Simulation summary

According to optB86b-vdW, a neutral W monovacancy (site 1 of 2) in W3Cr2N5 (P-6m2, #187) (40-site supercell, all Δμ = 0 relative to the elemental phases) (remark: doubtful: it includes the strain energy of another functional's geometry) has a formation energy E_f of -0.74 eV. According to DFT (LDA), a neutral S vacancy in BSF (Amm2) (24-atom cell, from the pure elements) (remark: doubtful: it includes the strain energy of another functional's geometry) has a formation energy E_f of 4.25 eV. At the DFT (r2SCAN) level, a neutral S monovacancy (next to 1 Cd and 3 Zn) in CdZn2S3 (R3m, #160) (24-site supercell, all Δμ = 0 relative to the elemental phases) shows a formation energy E_f of 3.73 eV. At the r2SCAN-L level, a neutral Sc monovacancy (next to 3 Ga and 4 Pd) in Sc4PdGa3 (Pmm2, #25) (32-site supercell, all Δμ = 0 relative to the elemental phases) (remark: doubtful: it includes the strain energy of another functional's geometry) shows a formation energy E_f of 2.89 eV. At the DFT (r2SCAN) level, a neutral Sc-on-Sb antisite in ScPd5Sb (P4/mmm) (28-atom cell, from the pure elements) shows a formation energy E_f of -0.07 eV. At the DFT (r2SCAN) level, a neutral Ni monovacancy in Y3Ni2AuIn3 (P31m, #157) (27-site supercell, all Δμ = 0 relative to the elemental phases) shows a formation energy E_f of 1.12 eV. According to DFT (r2SCAN), a neutral Sn monovacancy (site 6 of 6) in ordered Sn0.6Ge0.4 (C2, #5) (30-atom cell, Ge-rich growth conditions) has a formation energy E_f of 2.32 eV. According to hybrid DFT (HSE06), neutral Mn on the Sn site (8-fold site) in Mn2Pd7Sn3 (I4/mmm, #139) (24-site supercell, all Δμ = 0 relative to the elemental phases) (remark: doubtful: it includes the strain energy of another functional's geometry) has a formation energy E_f of 0.45 eV. According to HSE06+D3(BJ), a neutral S vacancy in Hf2Zr2SSe7 (P3m1) (48-atom cell, from the pure elements) (remark: doubtful: it includes the strain energy of another functional's geometry) has a formation energy E_f of 4.73 eV. At the DFT-PBEsol level, a neutral native Ag interstitial in Mg4La2RhAg (Amm2, #38) (32-site supercell, all Δμ = 0 relative to the elemental phases) (remark: doubtful: a label or description may not fit the structure that was computed) shows a formation energy E_f of 0.46 eV. According to SevenNet-0 (machine-learned potential), a neutral Ti monovacancy in TiWB2 (Amm2, #38) (28-site supercell, all Δμ = 0 relative to the elemental phases) has a formation energy E_f of 3.77 eV. According to DFT (r2SCAN), a neutral P monovacancy in BaFeP (P4/nmm, #129) (24-site supercell, all Δμ = 0 relative to the elemental phases) (remark: doubtful: the cell isn't fully relaxed) has a formation energy E_f of 2.93 eV. According to rev-vdW-DF2, neutral W on the Hf site in HfWN (P3m1, #156) (27-site supercell, all Δμ = 0 relative to the elemental phases) (remark: doubtful: it includes the strain energy of another functional's geometry) has a formation energy E_f of 2.41 eV. According to r2SCAN+D3(BJ), a neutral native Ag interstitial in SrAg4Ge2 (P2/m, #10) (28-site supercell, all Δμ = 0 relative to the elemental phases) (remark: doubtful: it includes the strain energy of another functional's geometry) has a formation energy E_f of 1.45 eV. According to DFT-PBEsol, a neutral In monovacancy (site 3 of 4) in In7NP6 (Imm2, #44) (28-site supercell, all Δμ = 0 relative to the elemental phases) (remark: doubtful) has a formation energy E_f of 4.46 eV. At the DFT (r2SCAN) level, a neutral Ta monovacancy in K4Ta3BiO12 (Im-3m, #229) (40-site supercell, all Δμ = 0 relative to the elemental phases) shows a formation energy E_f of 19.43 eV. At the hybrid DFT (HSE06) level, a neutral Sb monovacancy in TiSbTe (C2/m, #12) (30-site supercell, all Δμ = 0 relative to the elemental phases) (remark: doubtful: it includes the strain energy of another functional's geometry) shows a formation energy E_f of 1.23 eV. According to DFT (LDA), neutral Sn on the Si site (site 2 of 9) in ordered Sn0.4375Si0.5625 (Cm, #8) (48-atom cell, Si-rich growth conditions) (remark: doubtful: it includes the strain energy of another functional's geometry) has a formation energy E_f of -0.48 eV. At the hybrid DFT (HSE06) level, neutral Mn on the P site in MnVP2O8F2 (P-1, #2) (28-site supercell, all Δμ = 0 relative to the elemental phases) (remark: doubtful: it includes the strain energy of another functional's geometry) shows a formation energy E_f of 5.08 eV. According to DFT-PBEsol, a neutral Y monovacancy in YAlSi (I4_1md, #109) (30-site supercell, all Δμ = 0 relative to the elemental phases) has a formation energy E_f of 3.54 eV. At the hybrid DFT (HSE06) level, neutral Cu on the Sb site (site 3 of 3) in Sr2AgCu3Sb4 (P-4m2, #115) (40-site supercell, all Δμ = 0 relative to the elemental phases) (remark: doubtful: it includes the strain energy of another functional's geometry) shows a formation energy E_f of 1.82 eV. According to PET-OMAD-S (machine-learned potential), neutral Se on the Pb site (site 2 of 5) in Mg3Pb5S7Se (Cm, #8) (48-site supercell, all Δμ = 0 relative to the elemental phases) has a formation energy E_f of 2.09 eV. According to hybrid DFT (HSE06), a neutral S monovacancy in Be2Hg2STe3 (Pmm2, #25) (32-site supercell, all Δμ = 0 relative to the elemental phases) (remark: doubtful: it includes the strain energy of another functional's geometry) has a formation energy E_f of 1.56 eV. At the hybrid DFT (HSE06) level, a neutral In monovacancy (next to 2 As and 2 P) in In2Ga4PAs5 (Cm, #8) (36-site supercell, all Δμ = 0 relative to the elemental phases) (remark: doubtful: it includes the strain energy of another functional's geometry) shows a formation energy E_f of 4.61 eV. According to DFT-PBEsol, neutral Ni on the Cu site in PtNiCu2 (I4/mmm, #139) (32-site supercell, all Δμ = 0 relative to the elemental phases) has a formation energy E_f of 0.04 eV. According to DFT (r2SCAN), a neutral O monovacancy (site 3 of 6) in ScZn3GaO6 (R3m, #160) (33-site supercell, all Δμ = 0 relative to the elemental phases) has a formation energy E_f of 4.60 eV. At the DFT (r2SCAN) level, a neutral native Pd interstitial in Ba2SrPd9 (C2/m, #12) (36-site supercell, all Δμ = 0 relative to the elemental phases) shows a formation energy E_f of 1.79 eV. At the MACE-MPA-0 (machine-learned potential) level, neutral Al on the In site (site 4 of 4) in In4AlPAs4 (Cm, #8) (30-site supercell, all Δμ = 0 relative to the elemental phases) shows a formation energy E_f of -0.40 eV. At the DFT (LDA) level, a neutral Hf monovacancy (site 1 of 4) in Hf4S3Se3Te2 (P3m1, #156) (36-site supercell, all Δμ = 0 relative to the elemental phases) (remark: doubtful: it includes the strain energy of another functional's geometry) shows a formation energy E_f of 7.30 eV. At the DFT (r2SCAN) level, a neutral Sb-on-Te antisite (site 2 of 3) in La2SbTe3 (P4/nmm) (24-atom cell, from the pure elements) (remark: doubtful) shows a formation energy E_f of 1.79 eV. According to r2SCAN+rVV10, a neutral Se monovacancy (site 1 of 3) in ordered CdS0.4Se0.6 (Cm, #8) (30-site supercell, all Δμ = 0 relative to the elemental phases) has a formation energy E_f of 2.92 eV. According to hybrid DFT (HSE06), a neutral H interstitial defect in Mg3GaSn4 (Pmmm, #47) (32-site supercell, all Δμ = 0 relative to the elemental phases) (remark: doubtful: it includes the strain energy of another functional's geometry) has a formation energy E_f of 0.70 eV.